First-principles data

With PBEsol, we obtain for tetragonal PdCuAl2 (P4/mmm) a K0 of 153 GPa.
With PBEsol, we obtain for orthorhombic V6AlGe (Amm2) a K0 of 186 GPa.